Compound & Symmetry & Method & Total magnetic moment per atom [μB/atom] \\
\hline
CoAg & Pm-3m & r²SCAN & 0.97 \\
Fe4Co3Ni & P4/mmm & WC & 2.12 \\